With transition-state theory on optB88-vdW//r²SCAN+rVV10, we obtain for the reaction [C5H7O2]* + Ru(C6H6)(chd) → [C5H7O2]Ru(C6H6)* + chd (Ru(C6H6)(chd) = (benzene)(1,3-cyclohexadiene)ruthenium) at a full inhibitor layer of acetylacetone (enol) (bound by Hacac → C5H7O2* + ½ H2; 3.4 per nm²) on clean TiN(100) (10 Pa gas pressure, 1.78 nm² cell) (remark: not checked against measurements; from a constrained structure, not a true saddle; with estimated vibrations) a log10 of the reaction probability per impingement at T = 250 °C of -50.3.
Calculations on the reaction Si(nPr)(OMe)3 → SiC5H13O2* + CH2O* + H* (in which further bonds part too; Si(nPr)(OMe)3 = trimethoxy(propyl)silane) on clean Mo(110) (10 Pa gas pressure, 1.12 nm² cell) with transition-state theory on r²SCAN+rVV10 (remark: this method missed its lab check on sticking probabilities; with estimated vibrations) yield a log10 of the reaction probability per impingement at T = 250 °C of 0.0.
Calculations on Ir(acac)(CO)$_{2}$ + SiH$_{4}$ → IrH(SiH$_{3}$)(acac)(CO)$_{2}$ (oxidative addition, gas phase) (acac: acetylacetonate) with transition-state theory with Eckart tunneling on ωB97M-V//ωB97X-D3(BJ) (remark: this method missed its lab check on rates; may be far slower at low pressure) yield a common logarithm of the limiting high-pressure reaction probability per collision at 100 °C of -12.1, a common logarithm of the limiting high-pressure reaction probability per collision at 200 °C of -10.4, a common logarithm of the limiting high-pressure reaction probability per collision at 300 °C of -9.2 and a common logarithm of the limiting high-pressure reaction probability per collision at 400 °C of -8.4.
With transition-state theory with Eckart tunneling on ωB97M-V//ωB97X-D3(BJ), we obtain for the reaction of ZrF$_{4}$ with HI to form ZrF$_{3}$I and HF in the gas phase (remark: this method missed its lab check on rates) a common logarithm of the limiting high-pressure reaction probability per collision at 100 °C of -8.2, a common logarithm of the limiting high-pressure reaction probability per collision at 200 °C of -7.1, a common logarithm of the limiting high-pressure reaction probability per collision at 300 °C of -6.4 and a common logarithm of the limiting high-pressure reaction probability per collision at 400 °C of -5.9.
With transition-state theory on rev-vdW-DF2//r²SCAN+rVV10, we obtain for the reaction O-H* + MoCl5 → O-MoCl4* + HCl at a full inhibitor layer of aniline (bound by aniline + OH* → C6H6N* + H2O; 4.2 per nm²), less one molecule per cell, on Cu$_{2}$O(100) with a bridging OH density of 5.6 nm⁻², as a model of the native oxide on Cu (10 Pa gas pressure, 1.43 nm² cell) (remark: not checked against measurements; an unconfirmed saddle; with estimated vibrations) a log10 of the reaction probability per impingement at T = 400 °C of -3.2.
Calculations on the reaction Mo(CO)6 → Mo(CO)5* + CO* at a full inhibitor layer of 2,2,6,6-tetramethyl-3,5-heptanedione (enol) (bound by Hthd → C11H19O2* + ½ H2; 1.3 per nm²), less one molecule per cell, on clean W(110) (10 Pa gas pressure, 1.48 nm² cell) with transition-state theory on rev-vdW-DF2//r²SCAN+rVV10 (remark: not checked against measurements; an upper limit; with estimated vibrations) yield a log10 of the reaction probability per impingement at T = 250 °C of 0.0.
Calculations on the reaction Mo(NtBu)2(NMe2)2 → Mo(NtBu)2(NMe2)* + NMe2* (Mo(NtBu)2(NMe2)2 = bis(tert-butylimido)bis(dimethylamido)molybdenum) on clean C54-TiSi$_{2}$(001) (10 Pa gas pressure, 1.57 nm² cell) with transition-state theory on rev-vdW-DF2//r²SCAN+rVV10 (remark: this method missed its lab check on sticking probabilities; an upper limit; no saddle was found; other bonds change too; the slab has a lower form) yield a log10 of the reaction probability per impingement at T = 250 °C of 0.0.
With transition-state theory on rev-vdW-DF2//r²SCAN+rVV10, we obtain for the reaction [C2H3O2]* + Mo(PhEt)2 → [C2H3O2]Mo(PhEt)* + PhEt (Mo(PhEt)2 = bis(ethylbenzene)molybdenum) at a full inhibitor layer of acetic acid (bound by AcOH + OH* → C2H3O2* + H2O; 3.4 per nm²), less one molecule per cell, on a-SiO$_{2}$ with an OH site density of 4.1 sites/nm² (10 Pa gas pressure, 1.45 nm² cell) (remark: not checked against measurements; from a constrained structure, not a true saddle; one patch of a glass that a learned potential made; the constraint may raise the top; the products lie above the transition state; the slab has a lower form; with estimated vibrations) a log10 of the reaction probability per impingement at T = 250 °C of -17.7.
Calculations on the reaction O-H* + MoCl5 → O-MoCl4* + HCl at a full inhibitor layer of pyrrole (bound by pyrrole + OH* → C4H4N* + H2O; 2.7 per nm²), less one molecule per cell, on a-Al$_{2}$O$_{3}$ with an OH site density of 7.2 sites/nm² (10 Pa gas pressure, 1.11 nm² cell) with transition-state theory on HSE06-D3(BJ)//r²SCAN+rVV10 (remark: not checked against measurements; an unconfirmed saddle; one patch of a glass that a learned potential made; the slab has a lower form; with estimated vibrations) yield a log10 of the reaction probability per impingement at T = 400 °C of 0.0.
Calculations on the reaction O-H* + BCl3 → O-BCl2* + HCl on a-Si$_{2}$N$_{2}$O with mixed termination (1.7 NH$_{2}$ + 3.4 OH + 3.4 NH per nm²) (10 Pa gas pressure, 1.18 nm² cell) with transition-state theory on r²SCAN+rVV10 (remark: this method missed its lab check on sticking probabilities; a lower path may exist; a proton moves first, over the path's highest saddle; its edge-sharing tetrahedra may be unusually reactive; one patch of a glass that a learned potential made; the slab has a lower form) yield a log10 of the reaction probability per impingement at T = 250 °C of 0.0.
With transition-state theory with Eckart tunneling on ωB97M-V//ωB97X-D3(BJ), we obtain for gas-phase ligand exchange between SiH$_{2}$Cl$_{2}$ and AlI$_{3}$ to form SiH$_{2}$ClI and AlClI$_{2}$ (remark: not checked against measurements) a common logarithm of the limiting high-pressure reaction probability per collision at 100 °C of -11.7, a common logarithm of the limiting high-pressure reaction probability per collision at 200 °C of -10.4, a common logarithm of the limiting high-pressure reaction probability per collision at 300 °C of -9.6 and a common logarithm of the limiting high-pressure reaction probability per collision at 400 °C of -9.0.
Calculations on the reaction SiH3(nBu) → SiH2(nBu)* + H* (SiH3(nBu) = butylsilane) on clean Ru(0001) (10 Pa gas pressure, 1.01 nm² cell) with transition-state theory on rev-vdW-DF2//r²SCAN+rVV10 (remark: this method missed its lab check on sticking probabilities; an upper limit; no saddle was found) yield a log10 of the reaction probability per impingement at T = 250 °C of 0.0.
Calculations on the gas-phase protolysis MoO2Cl2 + HN(CH3)2 → MoO2(N(CH3)2)Cl + HCl with transition-state theory with Eckart tunneling on ωB97M-V//ωB97X-D3(BJ) (remark: this method missed its lab check on rates) yield a common logarithm of the limiting high-pressure reaction probability per collision at 100 °C of -10.8, a common logarithm of the limiting high-pressure reaction probability per collision at 200 °C of -9.7, a common logarithm of the limiting high-pressure reaction probability per collision at 300 °C of -8.9 and a common logarithm of the limiting high-pressure reaction probability per collision at 400 °C of -8.3.
With transition-state theory with Eckart tunneling on ωB97M-V//ωB97X-D3(BJ), we obtain for the gas-phase reaction CoCp2 + Si(OH)4 → Co(OSi(OH)3)Cp + CpH (second reactant: a molecular model of a silanol, in a model with no Si-H; surface modeled: silica) (remark: not checked against measurements; needs a change of spin, so may be far slower) a log10 of the reaction probability per collision (100 °C, quartet path, high-pressure limit) of -11.7, a log10 of the reaction probability per collision (200 °C, quartet path, high-pressure limit) of -10.2, a log10 of the reaction probability per collision (300 °C, quartet path, high-pressure limit) of -9.2 and a log10 of the reaction probability per collision (400 °C, quartet path, high-pressure limit) of -8.6.
With transition-state theory with Eckart tunneling on ωB97M-V//ωB97X-D3(BJ), we obtain for the gas-phase protolysis Pt(MeCp)(CH3)3 + N2H4 → Pt(NH2NH)(CH3)3 + MeCpH (MeCpH: 1-methylcyclopentadiene) (remark: this method missed its lab check on rates) a common logarithm of the limiting high-pressure reaction probability per collision at 100 °C of -22.2, a common logarithm of the limiting high-pressure reaction probability per collision at 200 °C of -18.8, a common logarithm of the limiting high-pressure reaction probability per collision at 300 °C of -16.5 and a common logarithm of the limiting high-pressure reaction probability per collision at 400 °C of -14.9.
With transition-state theory with Eckart tunneling on ωB97M-V//ωB97X-D3(BJ), we obtain for the reaction of AlH(CH$_{3}$)$_{2}$ with H$_{2}$O$_{2}$ to form Al(CH$_{3}$)$_{2}$(OOH) and H$_{2}$ in the gas phase (remark: this method missed its lab check on rates; overstated, as the saddle lies below the reactants) a common logarithm of the limiting high-pressure reaction probability per collision at 100 °C of -2.3, a common logarithm of the limiting high-pressure reaction probability per collision at 200 °C of -2.8, a common logarithm of the limiting high-pressure reaction probability per collision at 300 °C of -3.1 and a common logarithm of the limiting high-pressure reaction probability per collision at 400 °C of -3.4.